Computed values

r2SCAN+rVV10 gives a bilayer of MoSiGeN4 (N-Ge-N-Mo-N-Si-N from the bottom) on MoSi2N4 with its upper layer shifted 5/6 of the cell's long diagonal from AbBcBbA AcCbCcA stacking (sites lettered from the bottom, anions in capitals, strained to a common lattice, AbBcBbA BaAcAaB is at 1/3) (remark: not checked against measurements) a total energy minus that of the AbBcBbA BaAcAaB stacking of 62.28 meV per unit cell, a van der Waals gap (distance between facing atomic planes) of 3.216 angstrom and a potential step (top vacuum minus bottom vacuum) of 568.5 mV.